DFT results

transition-state theory on HSE06//r2SCAN+rVV10 run on Cl/α-quartz SiO2(0001) (single adatom, bare siloxane-terminated surface) (remark: the same calculation in r2SCAN+rVV10 missed its lab check on barriers; the prefactor is assumed, and may be tenfold off; only a scale, as the barrier is under 3 kT) finished: rate per path of hopping in the easiest direction (25 °C) = 2e+12 s⁻¹, rate per path of hopping in the easiest direction (100 °C) = 3.2e+12 s⁻¹, rate per path of hopping in the easiest direction (250 °C) = 5.7e+12 s⁻¹, rate per path of hopping in the easiest direction (400 °C) = 8.5e+12 s⁻¹
DFT (LDA) run on Hf0.5Zr0.5O2 (polar orthorhombic Pca2₁) doped with Mg on 6.25% of the cation sublattice and charge-balanced by vacancies on 3.12% of O sites, (001) film at 0% biaxial strain, one quasi-random Hf15Zr15Mg2O62 cell, uniform polarization reversal with oxygen crossing the cation planes, through Pbcm (remark: the same calculation in r2SCAN+rVV10 missed its lab check; real films switch at far lower fields) finished: intrinsic coercive field from the path's steepest slope (forward) = 22.7 MV/cm, intrinsic coercive field from the path's steepest slope (backward) = 14.6 MV/cm